Formula & Space group & System & Method & Result \\
\hline
TiMoAl$_2$(010) surface & Imm2, #44 & 12.6 Å thin film & optB88-vdW & work function Φ 4.40 eV \\
AgCdAlTe3 & Cm & - & HISS+SOC & computed E$_g$ (direct) 1.494 eV; hole conductivity effective mass (directional harmonic mean) 0.265 m_e \\